low quartz (SiO2), nitrogen-on-oxygen substitution, charge +1, spin 1, about C1 symmetry, nucleus: Si with 3 O at 1.58 to 1.59 Å and 1 N at 1.81 Å, 1.81 Å from the atom with the most spin by PBEsol on HSE06 geometries (remark: HSE06, which gave the structure, may spread the hole too far; the isotropic part lacks core polarization) → isotropic ²⁹Si hyperfine coupling a 20.3 MHz, axial ²⁹Si hyperfine coupling b (A∥ = a + 2b) -0.41 MHz
a-InGaZnO4 (cooling rate 3 K/ps), In atom (bonded to 6 O at 2.04 to 2.54 Å), quenched sample no. 8, free of defects by DFT (r2SCAN) (remark: such values missed their lab check, which had only other elements; a learned potential made the glass) → quadrupole coupling C_Q of ¹¹⁵In 365 MHz, field-gradient asymmetry η 0.32
clean (0001) surface of ruthenium, trichloro(cyclopentadienyl)hafnium adsorbed on a full inhibitor layer of butanethiol (bound by BuSH → C4H9S* + ½ H2; 5.7 per nm²), less one molecule per cell,, simulation cell cross-section 1.57 nm² by optB88-vdW//r2SCAN+rVV10 (remark: not checked against measurements) → molecular adsorption energy (negative if bound) -0.73 eV
baddeleyite-type HfO2, ruthenium in an interstitial position, μ_tot(q = +3) = 1 μB, μ_tot(q = +2) = 2 μB by HISS (remark: a lower electronic state was found; the spin is unsure; the host also self-traps holes; such values missed their lab check) → vertical emission energy if radiative (hole capture at charge +2) 0.74 eV, vertical photoionization energy (hole release from charge +3) 4.64 eV
Si(100)-(2×1) with one NH2 and one H coadsorbed on each dimer in a non-alternating arrangement along the row, Hf atom (in Cl3Hf; bonded to 3 Cl, and to 2 N of the surface) of the adsorbed product of the step N-H* + HfCl4 → N-HfCl3* + HCl, coverage 0.85 × 10¹⁴ cm⁻² by HSE06 ΔSCF on r2SCAN+rVV10 geometries (remark: not checked against measurements; the product may have lower forms; less sure, as electrons probably drifted into a level that the hole pulls down; less sure for a transition metal in a compound) → core-level Hf 4f7/2 binding-energy shift (relative to Hf bonded to 4 Cl in gaseous HfCl4) -3.50 eV
SiBr4 adsorbed on bare Mo(110), coverage 0.89 per nm², reacted: split into SiBr (on Mo) and 3 × Br (on Mo), 3 Br-Si bonds opened by rev-vdW-DF2 → shortest bond from adsorbate Si to surface Mo 2.46 Å